Simulation summary

compound, system, functional, remark, result
amorphous phase of In-Ga-Zn-O with 3:1:1 cation stoichiometry, "O atom (bonded to 1 In and 3 Zn; 3.80 Å from the defect) at an O vacancy holding one H (charge +1; as H on metal; the missing O was bonded to 2 In and 1 Zn; nearest metals In at 1.8 Å, Zn at 1.9 Å, In at 2.1 Å, In at 3.3 Å and Zn at 3.4 Å)", r²SCAN, "such values missed their lab check; a learned potential made the glass; includes a lasting rearrangement of the glass; the sign means little, as η is near 1", ¹⁷O QCC (C_Q) 2.59 MHz; quadrupolar asymmetry 0.96
single Sb adatom on α-cristobalite SiO2(101) with 4.9 single silanols per nm², unreacted on the surface, r2SCAN+rVV10, this method missed its lab check, energy released on adsorbing a free atom from vacuum (positive if exothermic) 0.19 eV
"interstitial In impurity in hydrogenated silicon carbonitride dielectric (amorphous SiCN:H, [H] = 39 at.%)", "in the 0 charge state, mean over the most stable site of each cell", r2SCAN+rVV10 on r2SCAN geometries, not checked against measurements; the glass is a bond-switching model, E_sol vs. bulk In 1.57 eV; solution energy referenced to the isolated In atom -1.07 eV
an adlayer of atomic O on Si-terminated MnP-type RhSi(011) (axes b < a < c), 1.58 nm² cell, rev-vdW-DF2, "not checked against measurements; the surface itself rearranges; may be far too high, as forms that rebuild the surface were set aside", "average formation energy per adsorbate with respect to O2 gas, 8.8 adsorbates/nm² -2.61 eV; average formation energy per adsorbate with respect to O2 gas, 10.1 adsorbates/nm² -2.57 eV; average formation energy per adsorbate with respect to O2 gas, 13.9 adsorbates/nm² -2.51 eV"